First-principles data

DFT (PBE) predicts that cesium hydrogen difluoride [I4/mcm] (remark: doubtful: it includes the strain energy of another functional's geometry) has an E_form of -2.24 eV atom⁻¹. Experimentally, it has a formation enthalpy of -903.9 kJ/mol (298.15 K).